First-principles data

When an O atom (bonded to 4 In; to 3 In without the defect; 3.70 Å from the defect) at an O vacancy holding one H (charge -1; as H on metal; the missing O was bonded to 1 In, 1 Ga and 2 Zn; nearest metals Zn at 1.8 Å, In at 2.0 Å, Ga at 2.2 Å, Zn at 2.3 Å and In at 3.4 Å) in a-InGaZnO4 obtained at a quenching rate of 270 K ps⁻¹ is calculated with r2SCAN (remark: such values missed their lab check; a learned potential made the glass; it may ionize in a larger cell; metals trap two of the electrons, and in HSE06 such forms are almost never as stable as charge +1; includes a lasting rearrangement of the glass), the ¹⁷O quadrupole coupling C_Q (eQV_zz/h) is 4.16 MHz and the EFG asymmetry parameter η is 0.66.